Calculated properties

| crystal | space group | system | theory | remark | density of states within about 0.4 eV of the Fermi energy [states/eV per atom] |
|---|---|---|---|---|---|
| intermetallic Pd14CuBi | Amm2 | neutral antisite Cu on the Pd sublattice (Cu_Pd) (site 1 of 7), 32 atoms/cell | GGA-PBEsol | - | 1.280 |
| Co3Si2Ge | P-3m1 | - | r²SCAN | doubtful | 0.406 |